* Ti2RuNiGe2 [Pmn21], (100) surface, 5.7 Å film: r2SCAN (remark: doubtful: the cells may differ in a second way, such as a distortion that only some of them made, so their differences needn't come from the stated change) vacuum work function 4.46 eV
* silver ferrite (AgFeO2), thin (001)-oriented layer, ~10 Å thick, indexed on the ordered crystal's axes, outermost Ag replaced by Cu: HSE06 (remark: doubtful) vacuum work function 4.96 eV
* BaCaCu2Si2(11-20) surface [P-3m1, no. 164], 4.1 Å thick film: r2SCAN vacuum work function 3.02 eV
* ScZr2Zn3(101) surface [P4/mmm, no. 123], 12.4 Å thick film: SG4 vacuum work function 3.52 eV